{"compound": "In2Al2P3Sb", "space_group": "R3m", "system": "Te substituting for Sb, 1 in 4", "method": "r2SCAN-L", "D(E) averaged from about 0.4 eV below to about 0.4 eV above E_F [states/eV per atom]": 0.210}
{"compound": "Mn₂Co₃Ga", "space_group": "P-3m1", "system": "aluminum replacing gallium, 1 in 6", "method": "DFT-PBEsol", "D(E) averaged from about 0.4 eV below to about 0.4 eV above E_F [states/eV per atom]": 0.706, "electron spin polarization in an energy window around E_F [%]": 72.14, "total spin moment per cell [Bohr magnetons]": 48.02, "largest local spin magnetic moment μ_spin [Bohr magnetons]": 2.633}
{"compound": "UPd2Al3", "space_group": "P6/mmm", "system": "neutral U vacancy, 36-atom cell", "method": "DFT-HSE06", "remark": "not the ground state", "D(E) averaged from about 0.4 eV below to about 0.4 eV above E_F [states/eV per atom]": 0.388, "electron spin polarization in an energy window around E_F [%]": 2.23, "total spin moment per cell [Bohr magnetons]": 14.1, "largest local spin magnetic moment μ_spin [Bohr magnetons]": 2.528}
{"compound": "Pt₈Al₂Si", "space_group": "P-1", "system": "copper replacing platinum (10-fold site), 1 in 24", "method": "DFT-HSE06", "D(E) averaged from about 0.4 eV below to about 0.4 eV above E_F [states/eV per atom]": 0.288}
{"compound": "TaAg₂Pt₂", "space_group": "Cm", "method": "DFT-PBEsol", "D(E) averaged from about 0.4 eV below to about 0.4 eV above E_F [states/eV per atom]": 0.358, "shear modulus (VRH average) [GPa]": 80.95, "E_Hill [GPa]": 214.9, "maximum zone-centre vibrational frequency of the computational cell [cm⁻¹]": 202.3, "ΔH_mix relative to TaAg₄ (I4/m) and TaPt₄ (I4/m) [meV atom⁻¹]": -143.8, "VRH Poisson's ratio": 0.328}
{"compound": "AgMnSnSe₄", "space_group": "Imma", "method": "DFT-r2SCAN", "D(E) averaged from about 0.4 eV below to about 0.4 eV above E_F [states/eV per atom]": 0.307, "electron spin polarization in an energy window around E_F [%]": 28.67, "largest local spin magnetic moment μ_spin [Bohr magnetons]": 3.595}
{"compound": "CoNi₇Si₂Ge₂", "space_group": "Pm", "system": "gallium replacing silicon (next to 10 Ni), 1 in 4", "method": "DFT-HSE06", "D(E) averaged from about 0.4 eV below to about 0.4 eV above E_F [states/eV per atom]": 0.248}
{"compound": "TiNbW₂N₄", "space_group": "Amm2", "method": "r2SCAN+SOC", "D(E) averaged from about 0.4 eV below to about 0.4 eV above E_F [states/eV per atom]": 0.262}
{"compound": "2H-NbSe₂", "system": "palladium replacing niobium, 1 in 8", "method": "rVV10", "remark": "doubtful: the cell isn't fully relaxed", "D(E) averaged from about 0.4 eV below to about 0.4 eV above E_F [states/eV per atom]": 0.540}
{"compound": "TiTaNb", "space_group": "P3m1", "system": "scandium replacing titanium, 1 in 9", "method": "DFT-r2SCAN", "D(E) averaged from about 0.4 eV below to about 0.4 eV above E_F [states/eV per atom]": 1.336}
{"compound": "Mg₂FeO₄", "space_group": "I4₁/amd", "system": "neutral nitrogen interstitial, 28-atom cell", "method": "DFT-r2SCAN", "D(E) averaged from about 0.4 eV below to about 0.4 eV above E_F [states/eV per atom]": 0.123, "electron spin polarization in an energy window around E_F [%]": 7.84, "total spin moment per cell [Bohr magnetons]": 19, "largest local spin magnetic moment μ_spin [Bohr magnetons]": 3.850}
{"compound": "Y2NiZn", "space_group": "Fm-3m", "method": "TM", "D(E) averaged from about 0.4 eV below to about 0.4 eV above E_F [states/eV per atom]": 0.724}
{"compound": "TiNbZnSn", "space_group": "Pmmm", "system": "lead replacing tin, 1 in 8", "method": "vdW-DF2", "D(E) averaged from about 0.4 eV below to about 0.4 eV above E_F [states/eV per atom]": 0.547}
{"compound": "V₆MnCo", "space_group": "P4/mmm", "method": "r2SCAN-L", "D(E) averaged from about 0.4 eV below to about 0.4 eV above E_F [states/eV per atom]": 0.899}
{"compound": "YCr₆Ge₆", "space_group": "P6/mmm", "method": "DFT-HSE06", "D(E) averaged from about 0.4 eV below to about 0.4 eV above E_F [states/eV per atom]": 0.409}
{"compound": "PdAl₂", "space_group": "Fm-3m", "method": "HISS", "D(E) averaged from about 0.4 eV below to about 0.4 eV above E_F [states/eV per atom]": 0.314}